First-principles data

Q: What does r2SCAN+rVV10 give for BF₃ on fluorinated alpha-Al₂O₃(0001) with 15.3 bridge-bonded F per nm² (molecular adsorption, coverage 0.73 nm⁻²)?
A: The minimum non-bonding separation of adsorbate B from surface F is 3.04 Å and the largest change in B–F bond distance upon adsorption is 0.002 Å.

Task: estimate the r2SCAN+rVV10 result for BCl₃ adsorption on Si(100)-2×1 with a single F on each atom of every dimer (molecular adsorption, coverage 0.85 nm⁻²) (remark: at best metastable, as a reacted form is lower in r2SCAN+rVV10).
Answer: minimum non-bonding separation of adsorbate B from surface F 2.74 Å and largest change in B–Cl bond distance upon adsorption 0.009 Å

Task: estimate the r2SCAN+rVV10 result for BCl₃ on the α-cristobalite SiO₂(101) facet with 4.9 F atoms per nm² (molecular adsorption, coverage 0.61 nm⁻²).
Answer: minimum non-bonding separation of adsorbate B from surface F 2.94 Å and largest change in B–Cl bond distance upon adsorption 0.010 Å